Computed values

PtSeTe (space group P3m1), P3m1 order with 100% unlike pairs by optB88-vdW (remark: doubtful: it includes the strain energy of another functional's geometry) → energy per atom referenced to the P-3m1-ordered phase with 50% unlike pairs -13.05 meV atom⁻¹